DFT results

Task: estimate the r²SCAN result for N substituting for O ($\mathrm{N_{O}}$) in monoclinic HfO$_2$ in P2$_1$/c (O sublattice position coordinated by 3 Hf atoms, mean separation 2.08 Å, total spin magnetization 1 μB (charge state 0), 0 μB (charge state -1), metastable state of the -1 defect) (remark: one charge is never the lowest (negative U); such energies were too low in their lab check).
Answer: vertical emission energy if radiative (electron capture at charge 0) 2.07 eV and vertical photoionization energy (electron release from charge -1) 4.19 eV